[DFT-HSE06] VRuNiGa(100) surface (I4̄m2, #119), thickness t = 7.6 Å: vacuum work function = 4.64 eV
[DFT-PBEsol] Sc₂TiZn₃(110) surface (P4/mmm, #123), thickness t = 4.6 Å: vacuum work function = 4.01 eV
[DFT-PBEsol] Ni8Cu3 (C2/m), (100) surface, 7.5 Å film: vacuum work function = 4.84 eV
[DFT-HSE06] dihafnium nitride (Hf₂N) (Pnnm, #58), (001) slab, thickness t = 8.0 Å: vacuum work function = 3.16 eV
[EV93] Pt₃Ga, film with its surfaces parallel to the (101) planes, ~9 Å thick: vacuum work function = 4.47 eV
[DFT (LDA)] AgSn₅(010) surface (Cmmm, #65), thickness t = 14.7 Å: vacuum work function = 4.31 eV
[DFT-PBEsol] Ru₃Pt₂Ag(010) surface (Cm, #8), thickness t = 5.4 Å: vacuum work function = 4.98 eV
[BLYP] Y₄Pd₂Ag(101̄1) surface (R3̄m, #166), thickness t = 12.6 Å: vacuum work function = 1.94 eV
[SOGGA] TiIn, film with its surfaces parallel to the (001) planes, ~10 Å slab cut parallel to {10-10} of the hexagonal parent structure, with Au occupying the outermost In sites: vacuum work function = 4.36 eV
[DFT-r2SCAN] Pt2Au3 (R-3m), (10-11) surface, 7.3 Å film: vacuum work function = 5.51 eV
[DFT-HSE06] ScPtGe(001) surface (Pnma, #62), thickness t = 7.4 Å: vacuum work function = 3.53 eV
[r2SCAN+SOC] B2 VTc(110) surface, thickness t = 8.5 Å: vacuum work function = 4.77 eV